Calculated properties

Within DFT (r2SCAN), Rb2PdClF2Br (Amm2) is found to have a cell volume per atom of 25 A^3/atom.